According to HSE06-D3(BJ)//r2SCAN+rVV10, the etch reaction NiF2(s) + CH3OH(g) → NiF(OCH3)(g) + HF(g) of NiF2(s) in P42/mnm (remark: only r2SCAN+rVV10 has a lab check's verdict) has an energy of the overall reaction per atom removed of 3.34 eV.

According to r2SCAN+rVV10, the reaction Cr* + 3 F* + 3 Sn(acac)2(g) → Cr vacancy + Cr(acac)3(g) + 3 SnF(acac)(g) at a top Cr atom (originally bonded to 5 F) on CrF3(01-12) surface at its five-coordinated site (cell area 1.27 nm²) (remark: this method missed its lab check on which materials etch; includes a rearrangement of the surface) has an energy of the overall reaction per atom removed of 3.07 eV.